First-principles data

PBEsol gives AlInGa2PSb3 (Pm, no. 6) a shear modulus (Hill average) of 27.34 GPa, a Young's modulus (Hill average) of 70.15 GPa, a highest zone-centre vibration of the computed cell of 366.7 cm⁻¹, an energy of mixing from In2Ga2PSb3 and Al2Ga2PSb3 in the Amm2 structure of 5.776 meV/atom, a Poisson's ratio (Hill average) of 0.283 and a Vickers hardness (empirical estimate) of 4.129 GPa. PET-OMat-S (machine-learned potential) predicts that Nb3CoBi (P21/m, no. 11) has a shear modulus (Hill average) of 49.52 GPa, a Young's modulus (Hill average) of 131.3 GPa, a Poisson's ratio (Hill average) of 0.326, a longitudinal speed of sound in a polycrystal of 4.468 km/s, a transverse speed of sound in a polycrystal of 2.272 km/s and an elastic Debye temperature of 284.5 K. PBEsol predicts that RbKNaReO4 (I-4, no. 82) has a shear modulus (Hill average) of 18.14 GPa, a Young's modulus (Hill average) of 46.86 GPa, an elastic constant C11 of 85.63 GPa, an elastic constant C12 of 25.71 GPa, an elastic constant C13 of 25.89 GPa and an elastic constant C33 of 38.03 GPa. PET-OMat-S (machine-learned potential) predicts that YFe6Si6 (P6/mmm) has a shear modulus (Hill average) of 88.14 GPa, a Young's modulus (Hill average) of 224.8 GPa, an elastic constant C11 of 266.5 GPa, an elastic constant C12 of 136.3 GPa, an elastic constant C13 of 79.33 GPa and an elastic constant C33 of 380.0 GPa. MACE-MPA-0 (machine-learned potential) gives MgScPtAu (F-43m, no. 216) a shear modulus (Hill average) of 26.27 GPa, a Young's modulus (Hill average) of 72.24 GPa, an elastic constant C11 of 110.0 GPa, an elastic constant C12 of 89.56 GPa, an elastic constant C44 of 48.43 GPa and a Poisson's ratio (Hill average) of 0.375. r²SCAN gives Cs3H2F (Immm, no. 71) a shear modulus (Hill average) of 7.93 GPa, a Young's modulus (Hill average) of 19.90 GPa, a Poisson's ratio (Hill average) of 0.255, a longitudinal speed of sound in a polycrystal of 2.504 km/s, a transverse speed of sound in a polycrystal of 1.435 km/s and an elastic Debye temperature of 152.5 K. PET-MAD-S 1.6 (machine-learned potential) gives Fr2NiCl6 (Fm-3m, no. 225) a shear modulus (Hill average) of 7.79 GPa, a Young's modulus (Hill average) of 21.11 GPa, an elastic constant C11 of 31.63 GPa, an elastic constant C12 of 20.49 GPa, an elastic constant C44 of 9.75 GPa and a Poisson's ratio (Hill average) of 0.355. PET-OMat-S (machine-learned potential) predicts that Hf2Ni2AlAs (I-42d) has a shear modulus (Hill average) of 82.76 GPa, a Young's modulus (Hill average) of 207.4 GPa, an elastic constant C11 of 257.7 GPa, an elastic constant C12 of 82.72 GPa, an elastic constant C13 of 81.55 GPa and an elastic constant C33 of 252.4 GPa.